DFT results

Crystal; System; Method; Remark; Result
SiO2(101) (α-cristobalite, 4.9 single silanols/nm²); band of the bend of OH bonded to Hf (one mode per cell) at the reacting site after the step Hf-O-H* + Ti(OMe)4 → Hf-O-Ti(OMe)3* + MeOH (earlier: HfCl4 binds at O-H and loses Cl as HCl, then H2O replaces the grafted group's Cl with OH, releasing HCl (three times)), cell area 1.6 nm²; PBEsol; "not checked against measurements; the product may have lower forms; less sure, as it couples to atoms that were held; rough, from few k-points"; absolute IR intensity A per cell (E ∥ surface, both directions summed) 9.4 km/mol
bare Ru(0001) surface; band of the symmetric Ru-Si stretch of Si bonded to three Ru (one mode per cell) at the reacting site after the step SiH2Cl* → SiH2* + Cl* (earlier: SiH2Cl2 dissociates at its bond to Cl), cell area 1.0 nm²; rev-vdW-DF2; "not checked against measurements; two H had left the Si atom beforehand, which the equation doesn't show; the product may have lower forms"; absolute IR intensity A per cell (E-field perpendicular to the surface) 0.1 km/mol
(0001) face of beta-Si3N4 carrying 6.0 OH sites and 6.0 NH sites per nm²; band of the Si-O stretch of OH bonded to Si (2 modes per cell) at the reacting site before the step O-H* + SiMe3(NMe2) → O-SiMe3* + HNMe2, cell area 1.5 nm²; r²SCAN+rVV10; not checked against measurements; absolute IR intensity A per cell (E-field perpendicular to the surface) 97 km/mol
a-InGaZnO4 (6.9 OH/nm²); "band of the bend of OH bonded to Ga (the lower in wavenumber of 2 such; one mode per cell) at the reacting site after the step O-H* + O-AlMe2* → (O)2AlMe* + CH4 (earlier: AlMe3 monomer binds at O-H and loses Me as CH4), cell area 1.2 nm²"; r²SCAN+rVV10; "not checked against measurements; one small patch, and a learned potential made the glass; noisy force constants; the product may have lower forms"; absolute IR intensity A per cell (E-field perpendicular to the surface) 26 km/mol
clean Si(001)-2×1; "band of the twist of BH2 bonded to Si and Sn (mixed with the bend of SiH bonded to B, two Si and Sn; one mode per cell) at the reacting site after the step BH3(g) → BH2* + H* (at the two atoms of one dimer (bare Si and bare Sn)), 2.4 nm² cell"; PBEsol; "not checked against measurements; the product may have lower forms; rough, from few k-points"; absolute IR intensity A per cell (E ∥ surface, both directions summed) 1.9 km/mol
bare Mo(110) surface; "band of the rock of CH3 bonded to three Mo (the lower in wavenumber of 2 such; one mode per cell) at the reacting site after the step OMe* → O* + CH3* (earlier: OMe is adsorbed alone), cell area 1.1 nm²"; r²SCAN+rVV10; "not checked against measurements; the product may have lower forms"; absolute IR intensity A per cell (E-field perpendicular to the surface) 0.1 km/mol
hydroxylated monoclinic HfO2(-111), with 2.3 terminal OH and 2.3 bridging OH per nm²; "band of the torsion of OH bonded to Hf (mixed with the motion of the slab's own bonds; one mode per cell) at the reacting site before the step O-H* + SiCl4 → O-SiCl3* + HCl, 1.3 nm² cell"; rev-vdW-DF2; "not checked against measurements; less sure, as it couples to atoms that were held"; absolute IR intensity A per cell (E-field perpendicular to the surface) 17 km/mol
hydroxyl-covered (0001) face of alpha-Al2O3 with 15.3 bridged OH groups/nm²; "band of the bend of OH bonded to two Al (the 3rd highest in wavenumber of 4 such; one mode per cell) at the reacting site after the step O-SiMe3* + AlMe3 → O-AlMe2* + SiMe4 (earlier: SiMe3(NMe2) binds at O-H and loses NMe2 as HNMe2), cell area 1.4 nm²"; rev-vdW-DF2; "not checked against measurements; the product may have lower forms; less sure, as it couples to atoms that were held"; absolute IR intensity A per cell (E-field perpendicular to the surface) 7.1 km/mol
clean AlN(10-10); "band of the symmetric Si-C stretch of CH3 bonded to Si (mixed with the Al-N stretch of N bonded to three Al and Si; skeletal bend at Al bonded to four N; the higher in wavenumber of 2 such; one mode per cell) at the reacting site after the step SiMe3(NMe2) → SiMe3* + NMe2*, cell area 0.9 nm²"; PBEsol; "not checked against measurements; the product may have lower forms; less sure, as it couples to atoms that were held"; absolute IR intensity A per cell (E-field perpendicular to the surface) 0.0 km/mol